{"formula": "bare Ru(0001)", "case": "reaction C6H5S* + H2O → PhSH + OH* at a full inhibitor layer of benzenethiol (bound by PhSH → C6H5S* + ½ H2; 1.9 per nm²), 1.57 nm² cell", "xc": "r²SCAN+rVV10", "H–S separation at the saddle point for the bond that forms [Å]": 1.38, "d_TS(O–H) of the bond cleaved in the reaction [Å]": 1.86, "smallest of the 3 scissile sulfur–ruthenium bond distances at the transition state [Å]": 2.38, "longest sulfur–ruthenium distance in the transition state among the 3 such bonds broken in the reaction [Å]": 3.50, "smallest of the 10 scissile carbon–ruthenium bond distances at the transition state [Å]": 2.13, "longest carbon–ruthenium distance in the transition state among the 10 such bonds broken in the reaction [Å]": 2.93}